DFT results

Calculations on an H atom (of a hydroxyl; nearest O at 0.976 and 2.15 Å; its O has Ga at 1.94 Å (which has 4 O), In at 2.29 Å (5 O), In at 2.59 Å (6 O)) at an O vacancy holding two H (charge +2; as one H on metal and a hydroxyl; the missing O was bonded to 2 In, 1 Ga and 1 Zn; nearest metals Ga at 1.9 Å, Zn at 2.1 Å, In at 2.3 Å, In at 2.5 Å and Zn at 3.3 Å) in InGaZnO4 quenched into the amorphous state at 3 K ps⁻¹ with DFT (r2SCAN) (remark: such values missed their lab check, which had only other elements; a learned potential made the glass) yield a C_Q (e²qQ/h) of ²H of 0.264 MHz and a quadrupolar asymmetry parameter η_Q of 0.06.